Simulation summary

| formula | system | method | remark | binding energy (positive if bound) relative to 2 separate atoms of interstitial H 5.0 Å into the Al0.25Ga0.75N (Fermi level at the CBM of Al0.25Ga0.75N) [eV] |
|---|---|---|---|---|
| an N vacancy with added 2 H near the interface of Al2O3 on Al0.25Ga0.75N(0001) | 1.5 Å into the Al0.25Ga0.75N from interface 1, the Ga face, (0001), of Al0.25Ga0.75N against Al2O3 | r²SCAN | one site in one model; the defect moves or rebonds away from this site; not checked against measurements | 2.95 |